Calculated properties

gaseous CH3CF=CH2⁺, doublet, cation of: 2-fluoropropene by ωB97X-D3(BJ) → integrated spin density on the F atom (Hirshfeld partitioning) 0.09, unpaired spin population on the CH<sub>3</sub> group from Hirshfeld analysis 0.07
gaseous SiHFCl, name: chlorofluorosilyl radical by ωB97X-D3(BJ) → integrated spin density on the F atom (Hirshfeld partitioning) 0.06, integrated spin density on the Cl atom (Hirshfeld partitioning) 0.11
gaseous CH2FBr⁻, doublet, in loosely held pieces, anion of: bromofluoromethane by ωB97X-D3(BJ) → integrated spin density on the F atom (Hirshfeld partitioning) 0.13, integrated spin density on the Br atom (Hirshfeld partitioning) 0.00
gaseous GeH2FCl⁺, doublet, cation of: chlorofluorogermane by ωB97X-D3(BJ) → integrated spin density on the F atom (Hirshfeld partitioning) 0.00, integrated spin density on the Cl atom (Hirshfeld partitioning) 0.94